DFT results

1. Bi2S3 [R-3m], sheet, 1 layer: r2SCAN+D3(BJ) energy of cleavage 0.30 J m-2